DFT results

SCAN+rVV10 predicts that a neutral O interstitial in Sn3PtS4Se4 (Pm) (24-atom cell, from the pure elements) (remark: doubtful: it includes the strain energy of another functional's geometry) has a defect formation energy of -1.26 eV. DFT (LDA) predicts that Ge2SSe3 (P-1) has a calculated band-gap energy of 0.00 eV. r2SCAN+rVV10 predicts that a neutral native hydrogen interstitial (Hᵢ) in tetragonal Cs₃MnH₅ (I4/mcm, no. 140) (36-atom simulation cell) has a M_tot per cell of 19 Bohr magnetons and a largest local magnetic moment (spin contribution) of 3.685 Bohr magnetons. DFT-HSE06 gives Nb substituting for Cu in delafossite LaCuO2 (R-3m) (1 in 8) a calculated maximum bandgap in the neighbourhood of the Fermi energy of 0.965 eV, a calculated ε(lowest unoccupied) − ε(highest occupied) of 0.965 eV, a M_tot per cell of 2 Bohr magnetons and a largest local magnetic moment (spin contribution) of 1.431 Bohr magnetons.